DFT results

DFT (r2SCAN) run on monoclinic yttrium borate (010) surface finished: E_vac − E_VBM = 6.38 eV
r2SCAN+rVV10 run on famatinite Cu3SbS4 (I-42m), (001) surface finished: E_vac − E_VBM = 4.98 eV
r2SCAN+U+rVV10 run on CuVO4 (001) surface (#74) finished: E_vac − E_VBM = 8.00 eV
DFT (r2SCAN) run on tin dioxide (110) surface (#60) finished: E_vac − E_VBM = 7.30 eV; vs observed: SnO2 (P42/mnm): ionisation energy 7.9 eV (valence band maximum relative to vacuum)
DFT (r2SCAN) run on CaTa2O4 (001) surface (#57) finished: E_vac − E_VBM = 2.41 eV
r2SCAN+D4 run on SbAsO4 (001) surface (#11) finished: E_vac − E_VBM = 6.74 eV
DFT (r2SCAN) run on magnesium oxide (10-10) surface (#194) finished: E_vac − E_VBM = 4.94 eV; vs observed: MgO (Fm-3m): ionisation energy 6.7 eV (MIES)
DFT (r2SCAN) run on PbSm2ZrO7 (100) surface (#74) (remark: 4f levels left out) finished: E_vac − E_VBM = 5.75 eV
DFT (r2SCAN) run on Ca3MgO4 (Cmmm), (201) surface finished: E_vac − E_VBM = 4.31 eV
r2SCAN+rVV10 run on HfSn2S6 (0001) surface (#162) finished: E_vac − E_VBM = 7.02 eV
r2SCAN+U+rVV10 run on KCu6O8 (001) surface (#12) finished: E_vac − E_VBM = 5.18 eV
DFT (r2SCAN) run on Lu2W3O12 (R-3c), (01-12) surface finished: E_vac − E_VBM = 8.36 eV
DFT (r2SCAN) run on KWO3 (111) surface (#201) finished: E_vac − E_VBM = 3.42 eV
DFT (r2SCAN) run on Na6Mg2Al2HfSnO12 (C2), (10-2) surface finished: E_vac − E_VBM = 5.01 eV
r2SCAN+rVV10 run on Pb2Bi2Cu2O4TeSe (001) surface (#51) finished: E_vac − E_VBM = 2.67 eV
DFT (r2SCAN) run on MoO(SO4) (P4/n), (101) surface finished: E_vac − E_VBM = 6.41 eV